First-principles data

A15 IrTi₃ (space group Pm3̄n)
functional: DFT (r2SCAN)
density: 8.85 g/cm³
energy above competing phases: -32 meV/atom
states at Fermi level: 0.93 per eV per atom

SrHgSn (space group P63mc)
functional: r2SCANh
density: 7.79 g/cm³

CdZr (space group P4mm)
functional: DFT (r2SCAN)
density: 7.77 g/cm³
cohesive energy: 3.52 eV/atom
states at Fermi level: 0.679 per eV per atom

Au₂CsF₇ (space group Aea2)
functional: DFT (r2SCAN)
density: 5.75 g/cm³
energy above competing phases: 34 meV/atom
cohesive energy: 2.98 eV/atom

TlAuHfTe3 (space group P21/m)
functional: DFT (r2SCAN)
density: 8.84 g/cm³
energy above competing phases: 10 meV/atom
cohesive energy: 3.73 eV/atom

Sr2P2Se6 (space group P21/c)
functional: r2SCAN+rVV10
density: 4.43 g/cm³
energy above competing phases: -154 meV/atom
cohesive energy: 3.86 eV/atom

RuOCl₂ (space group Immm)
functional: rev-vdW-DF2
density: 4.25 g/cm³
energy above competing phases: -53 meV/atom

Ir₂Y₄Li₃I₆ (space group Pm)
functional: r2SCAN+rVV10
density: 5.96 g/cm³
energy above competing phases: 39 meV/atom
cohesive energy: 4.31 eV/atom
states at Fermi level: 0.38 per eV per atom

strontium dioxide (SrO₂) (space group Pnma)
functional: r2SCAN+rVV10
density: 4.46 g/cm³
cohesive energy: 4.69 eV/atom
expt.: SrO2 (tetragonal, I4/mmm): density 4.78 g/cm³ (298 K)

antimony telluride iodide (SbTeI) (space group Pnma)
functional: r2SCAN+rVV10
density: 5.86 g/cm³
energy above competing phases: -26 meV/atom
cohesive energy: 2.51 eV/atom
expt.: density 5.96 g/cm³ (298 K, X-ray)

Nb₃LiI₈ (space group P3m1)
functional: r2SCAN+D4
density: 5.61 g/cm³
energy above competing phases: 28 meV/atom

ScHg₂CsCl₆ (space group Cm)
functional: r2SCAN+rVV10
density: 4.82 g/cm³
cohesive energy: 3.22 eV/atom

Na2O2 (space group P4/mbm)
functional: r2SCAN+rVV10
density: 2.48 g/cm³
energy above competing phases: 65 meV/atom
cohesive energy: 3.16 eV/atom
expt.: Na2O2 (hexagonal, P-62m): density 2.6 g/cm³

Re₆NdSi₂ (space group P4/mmm)
functional: DFT (r2SCAN)
density: 14.95 g/cm³
states at Fermi level: 0.443 per eV per atom

Cs₂TeSe₄ (space group Cmcm)
functional: r2SCAN+rVV10
density: 4.82 g/cm³
energy above competing phases: -14 meV/atom
cohesive energy: 2.90 eV/atom

MoRbB₃O₈ (space group P1)
functional: DFT (r2SCAN)
density: 2.85 g/cm³
cohesive energy: 6.05 eV/atom

InAuBa₆N₂ (space group Cm)
functional: DFT (r2SCAN)
density: 5.53 g/cm³
cohesive energy: 3.37 eV/atom

monoclinic LaTaO4 (space group P21/c)
functional: DFT (r2SCAN)
density: 7.78 g/cm³
energy above competing phases: -54 meV/atom
cohesive energy: 7.40 eV/atom

PtTi₂H₂ (space group I4/mmm)
functional: DFT (r2SCAN)
density: 9.39 g/cm³
cohesive energy: 4.63 eV/atom
states at Fermi level: 0.555 per eV per atom

NaLiW2N2F8 (space group P1)
functional: DFT (r2SCAN)
density: 4.82 g/cm³
energy above competing phases: 16 meV/atom
cohesive energy: 4.94 eV/atom

Hg₅Ca₇O₆Br₁₂ (space group Pm)
functional: r2SCAN+rVV10
density: 5.25 g/cm³
energy above competing phases: 22 meV/atom

Hg3RhSe2F5 (space group C2/m)
functional: r2SCAN+D4
density: 7.82 g/cm³
energy above competing phases: 39 meV/atom

WPb₂O₅ (space group Cc)
functional: DFT (PBEsol)
density: 9.54 g/cm³

Y₄O₅S (space group P3̄m1)
functional: rev-vdW-DF2
density: 5.23 g/cm³
energy above competing phases: 31 meV/atom

SnPdSm (space group Pnma)
functional: DFT (r2SCAN)
density: 9.09 g/cm³
energy above competing phases: -89 meV/atom
states at Fermi level: 0.54 per eV per atom

Re₂ZrSc₄C₇ (space group Cmmm)
functional: r2SCAN+rVV10
density: 7.10 g/cm³
energy above competing phases: 18 meV/atom
cohesive energy: 7.26 eV/atom
states at Fermi level: 0.27 per eV per atom

ScI3Cl2 (space group C2/c)
functional: r2SCAN+rVV10
density: 3.58 g/cm³
cohesive energy: 3.25 eV/atom

SrPoF₄ (space group I4/mcm)
functional: DFT (r2SCAN)
density: 6.01 g/cm³
energy above competing phases: 144 meV/atom
cohesive energy: 4.21 eV/atom

PbCaSr (space group Pnma)
functional: r2SCAN+rVV10
density: 5.28 g/cm³
energy above competing phases: -33 meV/atom
cohesive energy: 3.18 eV/atom

ZnLiNaS₂ (space group P3m1)
functional: DFT (r2SCAN)
density: 2.91 g/cm³
energy above competing phases: -14 meV/atom
cohesive energy: 3.26 eV/atom
expt.: ZnLiNaS2 (P-3m1): density 2.885 g/cm³ (calculated from X-ray cell)

Nb₂Hg₃O₂F₈ (space group Cm)
functional: r2SCAN+rVV10
density: 6.36 g/cm³
energy above competing phases: 59 meV/atom
cohesive energy: 4.41 eV/atom

ordered Cs₀.₅Rb₀.₅N₃ (space group R3̄m)
functional: DFT (r2SCAN)
density: 3.14 g/cm³
cohesive energy: 3.92 eV/atom